At the r2SCAN+D3(BJ)-ATM level, KLiAu2S2 (Amm2) (+1.6% biaxial strain in the (001) plane, other dimensions held) shows a lowest zone-center optical phonon frequency (negative if imaginary) of -171.2 1/cm. At the PBE level, CaSO4 (F-43m) (+1% uniaxial deformation along [001], cell otherwise fixed) (remark: doubtful: differences from other cells or methods may come from unequal k-meshes, smearings or other settings) shows a lowest zone-center optical phonon frequency (negative if imaginary) of 41.03 1/cm.